DFT results

Zn$_6$SSe$_2$Te$_3$ [Amm2, #38] by LDA (remark: doubtful: it includes the strain energy of another functional's geometry) => energy relative to the Pmm2 order 0.619 meV/atom
VMo$_3$S$_8$ [Cmcm, #63] by PBEsol (remark: doubtful: it includes the strain energy of another functional's geometry) => energy relative to the Pmm2 order 2.311 meV/atom
Mg2HgZnSeTe3 [Pm] by r²SCAN => energy relative to the Pmm2 order -21.87 meV/atom
ordered InAs$_{0.25}$Sb$_{0.75}$ [Pc, #7] by PBEsol => energy relative to the Pmm2 order -0.015 meV/atom
AgGa3AsPSe2 [P1] by PBEsol => energy relative to the Pmm2 order -1.266 meV/atom
SnPbTe$_2$ [P4/mmm, #123] by HSE06 => energy relative to the Pmm2 order 2.544 meV/atom
ordered YSc$_{0.5}$Ga$_{0.5}$N$_2$ [Pmmm, #47] by LDA (remark: doubtful: it includes the strain energy of another functional's geometry) => energy relative to the Pmm2 order 69.94 meV/atom
MoSi3C4 [Fmm2], Amm2 order by vdW-DF2 (remark: doubtful: it includes the strain energy of another functional's geometry) => energy relative to the Pmm2 order 81.29 meV/atom
CoScBC [Pm, #6], ordering with Pm symmetry, 33% of pairs unlike by r2SCAN+rVV10 => energy relative to the Pmm2 order -17.49 meV/atom
Hg2Ge2SeS [P21/m] by HSE06 (remark: doubtful: it includes the strain energy of another functional's geometry) => energy relative to the Pmm2 order -2.028 meV/atom
Sn$_3$Ni$_4$Sb [Cm, #8] by LDA (remark: doubtful: it includes the strain energy of another functional's geometry) => energy relative to the Pmm2 order -2.302 meV/atom
MoCu3RuNi3 [Amm2] by HSE06 (remark: doubtful: it includes the strain energy of another functional's geometry) => energy relative to the Pmm2 order -152.4 meV/atom
ordered In$_{0.25}$Al$_{0.75}$As [Fmm2, #42] by sX-LDA (remark: doubtful: it includes the strain energy of another functional's geometry) => energy relative to the Pmm2 order -4.997 meV/atom
ZnBeSeTe [P222$_1$, #17] by r2SCAN+D3(BJ) => energy relative to the Pmm2 order -1.247 meV/atom
GaAlSSe$_2$ [Imm2, #44] by vdW-DF-cx (remark: doubtful: it includes the strain energy of another functional's geometry) => energy relative to the Pmm2 order 0.480 meV/atom
ordered TiS$_{0.5}$Se$_{1.5}$ [Cm, #8] by TM (remark: doubtful: it includes the strain energy of another functional's geometry) => energy relative to the Pmm2 order -4.664 meV/atom
In$_4$P$_2$BiSb [Pm, #6], ordering with Pm symmetry, 50% of pairs unlike by r²SCAN => energy relative to the Pmm2 order 0.565 meV/atom
MnFe3B4 [C2/m] by HISS (remark: doubtful: it includes the strain energy of another functional's geometry) => energy relative to the Pmm2 order 1.504 meV/atom
Hf$_2$CN [P4/nmm, #129] by PET-OMat-S (machine-learned potential) => energy relative to the Pmm2 order 8.673 meV/atom
Cu4In3Bi [Cm] by r2SCAN+SOC (remark: doubtful: it includes the strain energy of another functional's geometry) => energy relative to the Pmm2 order -5.783 meV/atom
AlGaS2Te [Imm2] by PET-MAD-S 1.6 (machine-learned potential) => energy relative to the Pmm2 order -1.261 meV/atom
In$_4$N$_2$PAs [Amm2, #38] by PBEsol => energy relative to the Pmm2 order -18.61 meV/atom
TiTa2NiAl8 [Fmmm], Fmmm order with 80% unlike pairs by GAM (remark: doubtful: it includes the strain energy of another functional's geometry) => energy relative to the Pmm2 order 32.79 meV/atom
ordered Mg$_{0.25}$Zn$_{0.25}$Hg$_{0.5}$Se$_{0.25}$Te$_{0.75}$ [Amm2, #38] by vdW-DF2 (remark: doubtful: it includes the strain energy of another functional's geometry) => energy relative to the Pmm2 order 4.744 meV/atom